Computed values

## an O vacancy with added 2 F near the interface of HfO2/SiO2 on Si0.75Ge0.25(001) strained to Si, 0.1 Å into the amorphous SiO2 from interface 1, the upper (001) face of Si0.75Ge0.25 against SiO2
HSE06 results
remark: one site in one model; this method missed its lab check
isotropic 29Si hyperfine splitting constant of the atom bearing the most spin density, in the +1 charge state: -361.7 MHz

## SiO₂ on a Si(110) substrate, Si dangling bond (backed by three Si, a centre of the Pb family) near the interface, distance from interface 2 into the Si: 0.8 Å
HSE06 results
remark: one site in one model; this method missed its lab check
isotropic 29Si hyperfine splitting constant of the atom bearing the most spin density, in the 0 charge state: -291.7 MHz

## an N vacancy near the interface of Si3N4 on the polar faces of Al0.25Ga0.75N, 1.4 Å into the amorphous Si3N4 from interface 2, the N face, (000-1), of Al0.25Ga0.75N against Si3N4, at a site bonded to 3 Si
HSE06 results
remark: one site in one model; this method missed its lab check
isotropic 29Si hyperfine splitting constant of the atom bearing the most spin density, in the 0 charge state: -617.6 MHz

## H interstitial near the interfaces of a HfO₂/SiO₂/Si(001) gate stack, Δz = 0.2 Å into Si from interface 1 (top (001) face, Si against SiO₂), 2 Si bonded in the +1 state, 1 Si in the -1 state
HSE06 results
remark: one site in one model; this method missed its lab check
isotropic 29Si hyperfine splitting constant of the atom bearing the most spin density, in the 0 charge state: -233.9 MHz

## H interstitial near the Si(001) interface with Si₃N₄, interface 1, 0.5 Å deep in Si, 1 bonded N neighbours when charged +1, 1 bonded Si when charged -1
HSE06 results
remark: one site in one model; the H stays a proton, with its electrons on the stack's own atoms; this method missed its lab check
isotropic 29Si hyperfine splitting constant of the atom bearing the most spin density, in the 0 charge state: -305.0 MHz

## missing O atom near the interface of a Si₄O₅N₂ film on Si(001), distance to interface 1 = 0.6 Å, in a-Si₄O₅N₂, Si coordination number 2
HSE06 results
remark: one site in one model; this method missed its lab check
isotropic 29Si hyperfine splitting constant of the atom bearing the most spin density, in the -1 charge state: -1021.0 MHz

## threefold-coordinated Si atom with one dangling bond and three C neighbours, near the interface between SiO₂ and 4H-SiC(1-100), depth 0.3 Å in 4H-SiC, interface 1
HSE06 results
remark: one site in one model; this method missed its lab check
isotropic 29Si hyperfine splitting constant of the atom bearing the most spin density, in the 0 charge state: -628.9 MHz

## V_N near the interface of SiO₂ and Si₃N₄, with SiO₂ on top, distance to interface 1 = 4.6 Å, in a-Si₃N₄, Si coordination number 3
HSE06 results
remark: one site in one model; this method missed its lab check
isotropic 29Si hyperfine splitting constant of the atom bearing the most spin density, in the +2 charge state: -412.3 MHz